According to HSE06, As_{Si} in a-Si2N2O (averaged over sites) (remark: this method missed its lab check in oxides; a learned potential made the glass) has a vertical charge transition level above the VBM, charge +1 to 0 of 3.94 eV, a vertical (Franck–Condon) +1 → 0 transition level below the CBM of 0.74 eV, a vertical charge transition level above the VBM, charge 0 to +1 of 0.15 eV, a vertical (Franck–Condon) 0 → +1 transition level below the CBM of 4.63 eV, a vertical charge transition level above the VBM, charge 0 to -1 of 3.43 eV and a vertical (Franck–Condon) 0 → -1 transition level below the CBM of 1.35 eV.
According to HSE06, Pt_{i} in a-SiN1.333 (averaged over sites) (remark: this method missed its lab check in oxides; a learned potential made the glass; only 2 of 6 sites gave a value) has a vertical charge transition level above the VBM, charge +3 to +2 of 0.87 eV and a vertical (Franck–Condon) +3 → +2 transition level below the CBM of 3.28 eV.
At the HSE06 level, Lu on Zr's site in amorphous ZrO2 (mean over sites) (remark: this method missed its lab check; a learned potential made the glass; only 2 of 6 sites gave a value) shows a vertical charge transition level above the VBM, charge -1 to 0 of 0.02 eV and a vertical (Franck–Condon) -1 → 0 transition level below the CBM of 5.25 eV.